gaseous Ru(cyclo[CH2CH2CHCHCH2CHCHCH])(CH2CHCH2)2 / ωB97X-D3(BJ) / dipole moment: 1.18 D